DFT results

Q: What does r²SCAN+rVV10 give for S adsorbed on clean Rh(111), coverage 16.1 nm⁻² (cell area 0.75 nm²) (remark: a rebuilt layer, which a real surface needn't reach; r2SCAN+rVV10's magnetism here may be an artefact)?
A: The total number of ruptured back bonds in the cell is 38.